cubic indium arsenide (110) covered by cubic strontium oxide (100); r2SCAN+rVV10; work of separation 0.499 J/m²; shortest distance across 2.22 Å; interface dipole -2.39 eV
iridium(111) deposited on sodium chloride (110) (rock salt type); r2SCAN+rVV10 (remark: this method failed a lab check: a work of adhesion's change between two substrates); work of separation 0.630 J/m²; work of adhesion (at most twice the metal's surface energy) 0.630 J/m²; contact angle 142 degrees
hexagonal cobalt(0001) covered by hexagonal tungsten mononitride (0001); r2SCAN+rVV10; work of separation 5.78 J/m²; shortest distance across 2.41 Å; contact potential 0.203 eV
orthorhombic cobalt sulfarsenide (010) with a fcc aluminum(100) overlayer; r2SCAN+rVV10 with HSE06 band edges (remark: this method failed a lab check: a barrier's change between two metals on one substrate); electron barrier 0.831 eV; hole barrier 0.953 eV
1L-BiITe/1L-In2Se3-up; HSE06 with r2SCAN's spin-orbit shift; computed lower sheet's gap 1.50 eV; computed upper sheet's gap 1.17 eV
tetragonal zinc germanium arsenide (100) covered by fcc aluminum(100), lattice match 2; r2SCAN+rVV10; shortest distance across 2.54 Å; interface dipole 0.0571 eV
trigonal Zr$_{5}$Te$_{6}$(10-10) covered by bcc tantalum(110); r2SCAN+rVV10; work of separation 2.75 J/m²; shortest distance across 2.69 Å; contact potential 0.769 eV
1L-antimonene/1L-indium monoselenide; r2SCAN+rVV10 with HSE06 band edges (remark: this method failed a lab check: barrier for holes); hole barrier from the lower sheet into the upper -1.50 eV
I4/mmm La2O2Te(101) on I4/mmm Ba4As2O(101); r2SCAN+rVV10 with HSE06 band edges; valence offset (film less substrate) -0.703 eV; conduction offset (film less substrate) 0.781 eV
P63/mmc Al5C3N(0001) on F-43m AlSb(111)A, fit 2; r2SCAN+rVV10; work of separation 0.797 J/m²; shortest distance across 2.18 Å; interface dipole -1.19 eV
P63/mmc Be(0001) on Pna21 BiInO3(110); r2SCAN+rVV10 (remark: this method failed a lab check: work of separation); work of separation 2.06 J/m²
palmierite-type barium orthovanadate (01-15) covered by orthorhombic yttrium monosilicide (111); r2SCAN+rVV10; shortest distance across 2.26 Å; interface dipole 0.913 eV
palmierite-type strontium orthovanadate (0001) covered by fcc palladium(111); r2SCAN+rVV10; shortest distance across 2.35 Å; interface dipole 2.97 eV
stack with a mixed oxide of cerium (75%) and yttrium (25%) between amorphous SiO$_{2}$ and amorphous HfO$_{2}$; DFT (r2SCAN) (remark: a learned potential made the glass); threshold shift -0.464 V; added thickness 2.91 Å; energy per cation from its crystalline oxide 0.396 eV
P42/mnm MoO2(100) on I-42d MgGeP2(100); r2SCAN+rVV10 with HSE06 band edges (remark: this method failed a lab check: a barrier's change between two metals on one substrate); electron barrier 1.08 eV; hole barrier 1.01 eV
terbium on a cadmium telluride (001) substrate; DFT (r2SCAN); interface energy -1.71 J/m²